Computed values

Crystal & Space group & System & Method & Remark & Highest phonon wavenumber at q = 0 (without LO–TO splitting) [1/cm] \\
\hline
YGa$_2$ & P6/mmm & -2.25% biaxial strain in the (11-20) plane & PET-OMAD-S (machine-learned potential) & without LO-TO splitting & 287 \\